At the r2SCAN+D3(BJ) level, sulfur [#12] (under 8 GPa pressure) shows a longest S bond length in the first coordination shell of 1.862 angstrom and a relative change in volume ΔV/V0 of -22.06 %.
According to MACE-MPA-0 (machine-learned potential), Ti3CoNi2Si3 [#156] has a formation energy of -0.32 eV per atom.